When Ni(tmeda)Cl₂* + AlCl₂* → Ni(tmeda)Cl* + AlCl₃* on Al-terminated Ni₂Al₃(101̄1) (tmeda: tetramethylethylenediamine) is calculated with rev-vdW-DF2 (remark: this method puts whole depositions too far uphill), the ΔE_r (each adsorbed species calculated separately) is -0.71 eV.
We ran DFT (r2SCAN) on Ni_i in amorphous Zn₂SiO₄ (charge state 0, averaged over the lowest-energy site in each cell) (remark: a learned potential made the glass; charge or spin leaves the guest in some cells) and found that its net atomic charge of Ni from Bader analysis is 0.58 e and its N↑ − N↓ is 1 μ_B.
When substitutional scandium on the hafnium site neighboring substitutional fluorine on the oxygen site in m-HfO₂ (net charge +1, electron spin 1/2, host O site with 3 bonds to Hf averaging 2.08 Å, symmetry close to C1) is calculated with PBEsol on HSE06 geometries, the total spin population on the F atoms is 0.01 electrons, the total spin population on the Hf atoms is -0.05 electrons, the total spin population on the O atoms is 1.04 electrons and the total spin population on the Sc atoms is -0.01 electrons.
When P on O's site in β-Ga2O3 in C2/m (on the O site with 3 Ga neighbours at a mean 1.91 Å, net spin 0 μB at charge +3 and 1 μB at charge +2, in a metastable form at charge +3) is calculated with DFT (r2SCAN) (remark: it has rearranged away from the named sites; one charge is never the lowest (negative U); such values missed their lab check), the lattice relaxation energy in charge state +3, starting from the relaxed structure of charge state +2 is 2.14 eV, the Huang–Rhys factor in charge state +3, starting from the geometry of charge state +2 is 33, the effective phonon energy at charge +3, +3/+2 configuration coordinate is 63 meV and the effective phonon energy at charge +2, +3/+2 configuration coordinate is 34 meV.
When an ordered monolayer of the amine C4H11N (R-NH2 → RNH2*, R = butyl) on clean Rh(111) single-crystal surface (surface density 5.36 molecules per nm², 1 in each cell) is calculated with rev-vdW-DF2, the number of gauche dihedrals in the tail chains is 0 per cell, the mean number of adsorbate–substrate bonds is 1 per molecule and the d(N_mol–Rh_surf) is 2.16 Å.
When O diffusion in bulk fcc Ir is calculated with DFT (r2SCAN) (remark: this method missed its lab check), the Q = E_f + E_m (E_f = 0 if no defect must form) is 2.86 eV.
When an ordered monolayer of the thiol C7H8S (R-SH → RS* + H*, R = benzyl, H* on a surface anion) on bare AlN(101̄0) surface (surface density 4.32 molecules per nm², 2 in each cell) is calculated with r²SCAN+rVV10 on rev-vdW-DF2 geometries (remark: not checked against measurements), the grafting energy per molecule from the vapour onto the ungrafted surface (favourable when negative) is -3.52 eV.
When the reactant complex of the gas-phase abstraction Sc(acac)3 + CH3 → Sc(CH3C(O)CHC(CH2)O)(acac)2 + CH4 (doublet; acac: acetylacetonate) is calculated with ωB97X-D3(BJ), the entropy with respect to the infinitely separated reactants (298 K, 1 bar) is -97.1 J/(mol K), the total Hirshfeld charge of the reactant 1 fragment is 0.00 e and the spin density summed over the first reactant's atoms is 0.03.
We ran hybrid DFT (HSE06) on a sodium interstitial defect neighboring a substitutional gold atom in Si (charge-state-specific ground-state geometry) (remark: the spin is unsure) and found that its acceptor ionization energy (0/−1) is 0.79 eV, its ∂(ε(0/-1) − E_VBM)/∂P is 8 meV/GPa and its d(E_C − E_T)/dp, 0/-1 level is -26 meV/GPa.
When an In atom (bonded to 4 O; to 5 O without the defect; 1.81 Å from the defect) at an O vacancy (charge 0; the missing O was bonded to 2 In and 1 Zn; nearest metals Zn at 1.6 Å, In at 1.7 Å, In at 1.8 Å, In at 3.3 Å and Zn at 3.6 Å) in a-InZnO (In:Zn = 1:2) is calculated with HSE06 on r²SCAN geometries (remark: such values missed their lab check, which had only other elements; a learned potential made the glass), the ¹¹⁵In quadrupole coupling C_Q (eQV_zz/h) is -118 MHz.
We ran r²SCAN+rVV10 on the band of the bend of CH bonded to two C and Ru (mixed with the C-C stretch of CH bonded to two C and Ru; the 3rd highest in wavenumber of 6 such; 2 modes per cell) at the reacting site after the step RuCp2 → Ru(C5H5)* + C5H5* on bare W(110) (1.1 nm² cell) (remark: the product may have lower forms) and found that its portion of the band attributable to the stated motion is 79 %.
We ran RPBE-D3//r²SCAN+rVV10 on O₃ on GaN(0001) with Cl:top-Ga = 3:4 (intact molecule, surface coverage 0.95 nm^-2) (remark: not checked against measurements; distant slab atoms move, so it may depend on the cell's size; the slab has an unscreened polarization field; at best metastable, as a reacted form is lower in r2SCAN+rVV10) and found that its adsorption energy (negative if bound) is 0.12 eV.
When an O atom (bonded to 2 Ga and 1 Zn; 2.01 Å from the defect) at an O vacancy (charge +2; the missing O was bonded to 1 Ga and 2 Zn; nearest metals Zn at 2.5 Å, Zn at 2.5 Å, Ga at 2.8 Å, Ga at 3.1 Å and Ga at 3.4 Å) in a-GaZnO (Ga:Zn = 1:1) is calculated with DFT (r2SCAN) (remark: such values missed their lab check; a learned potential made the glass; includes a lasting rearrangement of the glass), the C_Q (e²qQ/h) of ¹⁷O is 4.71 MHz and the quadrupolar asymmetry parameter η_Q is 0.14.
We ran transition-state theory with Eckart tunneling on PW6B95-D3(BJ)//ωB97X-D3(BJ) on the gas-phase oxidative addition Ru(CH2CHCH2)2 + CH4 → RuH(CH2CHCH2)2(CH3) (remark: the same calculation in ωB97M-V missed its lab check on rates; may be far slower at low pressure) and found that its log₁₀ of the rate coefficient in cm³ molecule⁻¹ s⁻¹ at 100 °C in the high-pressure limit is -18.7, its log₁₀ of the rate coefficient in cm³ molecule⁻¹ s⁻¹ at 200 °C in the high-pressure limit is -17.6, its log₁₀ of the rate coefficient in cm³ molecule⁻¹ s⁻¹ at 300 °C in the high-pressure limit is -16.8 and its log₁₀ of the rate coefficient in cm³ molecule⁻¹ s⁻¹ at 400 °C in the high-pressure limit is -16.2.
When rutile-phase TiO₂ containing 2 Al and 1 Mo in place of Ti atoms per 16 formula units (lowest-energy arrangement identified, zero stress, space group Cm (No. 8)) is calculated with r²SCAN+rVV10 (remark: not checked against measurements), the ⟨Ti–X⟩ bond length is 1.945 Å, the length of the shortest bond to any titanium atom is 1.811 Å, the CN_eff(Ti) is 5.8, the maximum Ti displacement from the ideal position is 0.22 Å, the ⟨Al–X⟩ bond length is 1.914 Å and the length of the shortest bond to any aluminum atom is 1.889 Å.
We ran PBEsol on r²SCAN+rVV10 geometries on perovskite BaZrO₃ with 2 substitutional Ga_Zr and 1 V_O in 8 formula units (lowest-energy ordering among those sampled, stress-free, SG Amm2, pseudocubic lattice parameters ordered a ≤ b ≤ c) (remark: not checked against measurements; its symmetry isn't settled) and found that its average gallium Born charge along a is 3.93 e, its average Born effective charge of Ga along the b axis is 3.93 e, its mean Ga Born charge Z* parallel to the c axis is 2.26 e, its average oxygen Born charge along a is -2.83 e, its average Born effective charge of O along the b axis is -2.83 e and its mean O Born charge Z* parallel to the c axis is -2.76 e.
When a substitutional beryllium atom neighboring a substitutional beryllium atom in cubic diamond (C) (charge 0, spin 1, about C3v symmetry, nucleus: C with 4 C at 1.52 to 1.55 Å, 1.52 Å from the atom with the most spin, mean of 6 alike) is calculated with PBEsol on HSE06 geometries, the A_iso(¹³C) is -1.35 MHz, the ¹³C anisotropic hyperfine parameter b (A∥ = a + 2b) is 1.45 MHz and the N↑ − N↓ in the atom's Voronoi cell is 0.020 electrons.
We ran rev-vdW-DF2 on an ordered monolayer of the phosphonic acid C2H7O3P (R-PO(OH)2 → RPO3H* + ½ H2, R = ethyl) on clean Ta(110) single-crystal surface (surface density 3.72 molecules per nm², 2 in each cell) (remark: this kind of calculation missed its lab check) and found that its adlayer thickness from the outermost atom of the uncoated surface to that of the adsorbates, disregarding hydrogen is 5.0 Å.
When niobium diffusion via vacancies in TiSi in No. 62 (Ti-site substitution plus Ti vacancy, b < c < a cell convention, element-rich limits at the elemental phases or spontaneous vacancy onset, ignoring other compounds) is calculated with optB86b-vdW on r²SCAN geometries (remark: the same calculation in r2SCAN missed its lab check; diffusion in real samples may be far faster), the activation energy for diffusion including vacancy formation in the titanium-rich limit is 6.91 eV and the activation energy for diffusion including vacancy formation in the silicon-rich limit is 5.36 eV.
When an O atom (bonded to 3 Ga; 3.68 Å from the defect) at interstitial H (charge +1; as a hydroxyl; nearest metals Ga at 2.5 Å, Zn at 2.6 Å, Ga at 3.2 Å, Zn at 3.3 Å and Ga at 3.3 Å) in a-GaZnO (Ga:Zn = 2:1) is calculated with DFT (r2SCAN) (remark: such values missed their lab check; a learned potential made the glass; includes a lasting rearrangement of the glass), the C_Q (e²qQ/h) of ¹⁷O is 6.32 MHz and the quadrupolar asymmetry parameter η_Q is 0.37.
When an isolated 2.95 nm thick (001) slab of NbAs in No. 109 (20 atomic layers thick, inequivalent surfaces, Nb-terminated top covered by an ordered fluorine overlayer at 8.3 atoms nm⁻², T = 300 K, current ∥ the less conductive in-plane ⟨100⟩ axis) is calculated with DFT (r2SCAN) (remark: not checked against measurements), the ballistic electrical conductance per unit width with a rigid -0.2 eV shift of the Fermi level is 9.29 G₀/nm, the ballistic electrical conductance per unit width with a rigid -0.1 eV shift of the Fermi level is 7.17 G₀/nm, the ballistic electrical conductance per unit width with a rigid +0.1 eV shift of the Fermi level is 4.28 G₀/nm and the ballistic electrical conductance per unit width with a rigid +0.2 eV shift of the Fermi level is 4.57 G₀/nm.
When an ordered monolayer of the carboxylic acid C7H6O2 (R-COOH → RCOO* + H*, R = phenyl, H* on a surface anion) on bare tetragonal SrTiO3(001), SrO-ended is calculated with optB88-vdW on rev-vdW-DF2 geometries (remark: not checked against measurements; a small difference, which magnifies errors), the ΔE per added molecule (2.20 → 3.30 molecules/nm², ΔE < 0 favorable) is -2.4 eV and the ΔE per added molecule (3.30 → 4.95 molecules/nm², ΔE < 0 favorable) is -2.1 eV.
When N₂ on (0001)-oriented ruthenium with a preadsorbed MeCp density of 1.9 × 10¹⁴ cm⁻² (1.59 nm² surface supercell) is calculated with rev-vdW-DF2, the Bader net charge Q_ads is -0.34 e, the Δφ on adsorption is 0.15 eV and the harmonic ν_max of the adsorbate is 2053 cm^-1.
When substitutional In on an Al site near the amorphous Al₂O₃/amorphous In₃GaZn₂O₈ interface (a-Al₂O₃ side, 2.3 Å from interface 1, site with 4 O nearest neighbors) is calculated with hybrid DFT (HSE06) (remark: one site in one model; shallow levels aren't counted), the stable charge state across the a-In₃GaZn₂O₈ band gap is 0.00 e.
We ran ωB97X-D3(BJ) on the reaction of SiH₃N(CH₃)₂ with CH₃CH₂OH to form SiH₃OCH₂CH₃ and HN(CH₃)₂ in the gas phase and found that its S(TS) − S(separated reactants) at 298 K and 1 bar on the singlet spin surface is -181.3 J/(mol K) and its zero-point vibrational energy contribution to the enthalpy of activation from separated reactants along the singlet path is -1.7 kJ mol⁻¹.
When the W/o-Hf₀.₅Zr₀.₅O₂/W stack in short circuit ((001)-oriented Pca2_1 film, (110)-oriented metal) (8 cation planes thick, ordered alloy, bcc W strained to fit the film, abrupt single-domain model, polarization counted from cubic fluorite, with Ti in place of all the outermost cations at its top interface, polarized toward the top interface) is calculated with PBEsol on r²SCAN+rVV10 geometries (remark: not checked against measurements), the electron barrier shift ΔΦ_e at the upper interface (nonstoichiometric minus stoichiometric) is 0.12 eV.
We ran ωB97M-V//ωB97X-D3(BJ) on the gas-phase abstraction W((CH3)3CN)2(N(CH3)2)2 + CH3 → W(CH3C(CH2)(CH3)N)((CH3)3CN)(N(CH3)2)2 + CH4 and found that its Eckart tunnelling factor κ at 100 °C for the highest TS is 14, its Eckart tunnelling factor κ at 200 °C for the highest TS is 4.6, its Eckart tunnelling factor κ at 300 °C for the highest TS is 2.7 and its Eckart tunnelling factor κ at 400 °C for the highest TS is 2.1.
When an In atom (bonded to 5 O; to 6 O without the defect; 2.31 Å from the defect) at an O vacancy (charge +2; the missing O was bonded to 4 In; nearest metals In at 1.8 Å, In at 2.3 Å, In at 2.5 Å, In at 2.8 Å and Ga at 3.5 Å) in a-InGaO (In:Ga = 2:1) is calculated with DFT (r2SCAN) (remark: such values missed their lab check, which had only other elements; a learned potential made the glass; includes a lasting rearrangement of the glass), the ¹¹⁵In quadrupole coupling C_Q (eQV_zz/h) is -299 MHz and the quadrupolar asymmetry parameter η_Q is 0.57.
When H₃PO₄-mediated Si–O bond scission in the SiO₂ model cluster Si(OSiH₃)F₂-OSiH₃ in water (2 additional explicit H₂O, etchant at 1 mol L⁻¹, associative reaction path) is calculated with PBE0-D3(BJ)/SMD//B3LYP-D4 (remark: this method missed its lab check), the free energy of the pre-reaction complex with respect to the isolated reactants at 25 °C is 29.7 kJ mol⁻¹, the Gibbs free energy at 25 °C of adduct intermediate Int1 referenced to the infinitely separated reactants is 28.7 kJ mol⁻¹, the free energy of intermediate 2 (an adduct) with respect to the isolated reactants at 25 °C is 52.1 kJ mol⁻¹, the Gibbs free energy of TS3 (Si-O bond cleavage) relative to the separated reactants at 25 °C is 63.3 kJ mol⁻¹ and the relative Gibbs energy of the post-reaction complex (25 °C, separated reactants as zero) is 26.0 kJ mol⁻¹.
We ran PBEsol (partly with r²SCAN force constants) + T-matrix and Boltzmann transport on substitutional iridium on the carbon site in 4H-SiC (4H structure, iridium relaxes away from the quasi-cubic carbon site, net charge -1, ignoring scattering by free carriers, mean over all directions) (remark: the same calculation in r2SCAN missed its lab check on dopants that give free carriers; the defect's scattering is probably a little low; from a small supercell, whose images affect the defect strongly) and found that its defect concentration n_d that lowers κ_L by 10% at room temperature is 7.7e+17 per cm³ and its defect concentration n_d that lowers κ_L by 50% at room temperature is 2e+19 per cm³.
When substitutional bismuth on the zinc site in Zn₄SeS₃ in No. 215 (alloy with an ordered atomic arrangement) is calculated with DFT (r2SCAN), the bismuth Bader net charge at a total defect charge of +1 is 1.27 e and the bismuth Bader net charge at a total defect charge of -1 is 0.64 e.
When AlCl at Al-terminated ZrAl₃(110) (D0₂₃ phase) is calculated with detailed balance with unit sticking on RPBE//rev-vdW-DF2 (remark: the same calculation in rev-vdW-DF2 missed its lab check on binding energies; some starts fell apart, so it may be short-lived), the log10 k_des (s⁻¹) at 200 °C is -0.9, the log10 k_des (s⁻¹) at 300 °C is 1.9 and the log10 k_des (s⁻¹) at 400 °C is 3.9.